DFT results

We ran PBEsol ΔSCF on r²SCAN+rVV10 geometries on a Bi atom (in C6H18BiClSbSi2; bonded to Cl and Sb, and to O of the surface) of the adsorbed product of the step O-BiCl2* + Sb(SiMe3)3 → O-BiCl(Sb(SiMe3)2)* + SiMe3Cl (earlier: BiCl3 binds at O-H and loses Cl as HCl) on hydroxylated α-cristobalite SiO2(101) (single silanols, 4.9 OH/nm²) (coverage 0.61 per nm²) (remark: its lab check passed, but had no case like this; its calibration, in a metal, may not carry over; the product may have lower forms; less sure, as electrons probably drifted into a level that the hole pulls down) and found that its Bi 4f7/2 BE (vs. E_vac of the adsorbate-free surface, one-point calibration to experiment) is 164.39 eV.